Simulation summary

[MEAM (force field)] CoCr₃ (space group Pmmm, no. 47): lowest zone-center optical phonon frequency (negative if imaginary) = 86.15 cm⁻¹
[optB88-vdW+U] Cd₂Mg₃Se₆Zn (space group P1, no. 1): computed smallest direct gap = 1.613 eV
[r²SCAN] AlGa₂N₃ (space group Imm2, no. 44): maximum first-shell bond length around aluminum = 1.895 Å
[r²SCAN] BiNbO₄ (space group Pbcn, no. 60): mass density = 7.143 g/cm³, mean NN distance = 1.988 Å, a = 5.196 Å, lattice parameter b = 12.68 Å, c-axis lattice parameter = 5.166 Å, mean distance between the niobium site and the 4 closest atoms = 1.931 Å [experiment: BiNbO4 (phase not stated): density 7.297 g/cm³ (from XRD lattice parameters)]
[PBEsol] Ag₂SiTe₄Zn (space group I-42m, no. 121): lowest zone-center optical phonon frequency (negative if imaginary) = 35.19 cm⁻¹
[MACE-MPA-0 (machine-learned potential)] CaHf₂Ir₂ (space group I4/mmm, no. 139): volume = 22.2 Å^3/atom
[MS2] TaNi2Al3 (space group P4/mmm): electronic DOS in a window of about ±0.2 eV centered on the Fermi energy = 0.380 states/eV per atom
[PBEsol] Cs2AuPbF6 (space group Fm-3m): electronic DOS in a window of about ±0.2 eV centered on the Fermi energy = 0.183 states/eV per atom, C11 = 39.99 GPa, C12 = 62.30 GPa, C44 = 9.65 GPa
[PBEsol] Sc₂TaZn₆ (space group P6/mmm, no. 191) (remark: without LO-TO splitting): ω_max(Γ) = 256 cm⁻¹
[WC] MgZr2Rh (space group P4mm): electronic DOS in a window of about ±0.2 eV centered on the Fermi energy = 0.522 states/eV per atom, average Fermi velocity = 3.876 10⁵ m/s
[r²SCAN] CsRbTe (space group P4/nmm, no. 129): total (electronic + ionic) dielectric constant = 5.7
[HISS+SOC] Cl₄FrK₃ (space group Cmmm, no. 65): effective mass of electrons = 0.43 m₀
[PET-OMAD-S (machine-learned potential)] Au₃Si (space group I4/mcm, no. 140): E_form = 0.06 eV atom⁻¹
[r²SCAN] scheelite-type LuVO4 (space group I41/a), +2.4% biaxial strain in the (110) plane, other dimensions held: total (electronic + ionic) dielectric constant = 18.2
[r²SCAN] W3Ge5As (space group C2), on the lattice of Ta3Ge5As (remark: without LO-TO splitting): ω_max(Γ) = 245 cm⁻¹
[r²SCAN+SOC] antiperovskite Sc3InN (space group Pm-3m), -3.6% uniaxial strain along [110]: computed band gap = 0.00 eV
[PBEsol] NbNiGe (space group I4/mmm): E_form = -0.52 eV atom⁻¹
[PBEsol] CoSe₂Zr₆ (space group P-62m, no. 189): bulk modulus B0 = 134 GPa
[PBEsol] Cd₂Ru (space group P4/mmm, no. 123): C44 = 55.10 GPa, largest single-site spin moment (m_max) = 0.247 Bohr magnetons, direction-averaged Drude plasma frequency = 4.565 eV, intraband plasma frequency ωp (E ∥ ab) = 4.695 eV, Drude ħω_p (c-axis component) = 4.293 eV, direction-averaged resistivity scaling figure of merit (ρ0λ) = 12.66 10⁻¹⁶ Ω m²
[r²SCAN] CdO₆PtSn₂ (space group Cmmm, no. 65), +1.5% [001] uniaxial strain: maximum first-shell bond length around oxygen = 2.356 Å, mean ε_trans = -0.361 %
[PBEsol] full-Heusler MnRh₂Si: net spin moment = 1.15 μB/atom
[PBEsol] C₂Ge₂Hf₅Sn (space group R3m, no. 160): volume = 19.9 Å^3/atom
[PBEsol] IrNiW₂ (space group Pmm2, no. 25), +1.5% [100] uniaxial strain: lowest zone-center optical phonon frequency (negative if imaginary) = 94.59 cm⁻¹
[HSE06] ordered Mg₀.₂₅Hg₀.₇₅S₀.₂₅Se₀.₅Te₀.₂₅ (space group Cm, no. 8), biaxially strained by +1.2% in the (100) plane: computed band gap = 0.72 eV
[PBEsol] MgTi (space group P4/nmm, no. 129): electronic DOS in a window of about ±0.2 eV centered on the Fermi energy = 0.574 states/eV per atom, direction-averaged Drude plasma frequency = 3.600 eV, intraband plasma frequency ωp (E ∥ ab) = 3.997 eV, Drude ħω_p (c-axis component) = 2.631 eV, direction-averaged resistivity scaling figure of merit (ρ0λ) = 19.49 10⁻¹⁶ Ω m², product of resistivity and electron mean free path in the ab plane = 15.26 10⁻¹⁶ Ω m²
[PBEsol+D3(BJ)] CaGaOP (space group P3m1, no. 156): E_form = -1.67 eV atom⁻¹
[rigid-ion Morse (force field)] ordered Sn₀.₅Si₀.₅O₂ (space group Cmmm, no. 65), biaxially strained by -3% in the (001) plane: volume = 9.7 Å^3/atom
[PBEsol] SiW (space group P4/nmm, no. 129), -1% [100] uniaxial strain (remark: without LO-TO splitting): ω_max(Γ) = 386 cm⁻¹
[HSE06] Heusler AlCu₂Ti, biaxially strained by -0.8% in the (001) plane: lowest zone-center optical phonon frequency (negative if imaginary) = 147.2 cm⁻¹
[r²SCAN] NbO₄Y (space group Cmcm, no. 63): E_form = -3.29 eV atom⁻¹
[PBEsol] anatase-type NOTa: computed band gap = 1.48 eV [experiment: NOTa (P21/c): band gap 2.5 eV]
[Stillinger-Weber (force field)] HgS₄Se₂Zn₅ (space group P3m1, no. 156): volume = 21.7 Å^3/atom